Calculated properties

Compound  Case  Functional  Remark  Force pulling the departing fragment back (at 7.59 fs) [eV/Å]  Force pulling the departing fragment back (at 16.38 fs) [eV/Å]  Force pulling the departing fragment back (at 31.38 fs) [eV/Å]  Force pulling the departing fragment back (at 62.88 fs) [eV/Å]  Force pulling the departing fragment back (at 109.38 fs) [eV/Å]  Force pulling the departing fragment back (at 158.88 fs) [eV/Å]
Si(110) with an on-top H monolayer (one per top Si) plus an additional 1.6 HF per nm²  recoil ejection of F from the surface, kick along the outward normal to the F atom, which has 1 F-Si bond to the surface and is outermost, 1.25 nm² cell at 0 K, one trajectory after a recoil of 5.33 eV, the departing fragment being the kicked atoms with any ligands that hung on them, less any that have broken away  r²SCAN molecular dynamics  may be off, as the trajectory didn't conserve energy well  3.53  3.98  4.32  3.42  3.33  3.42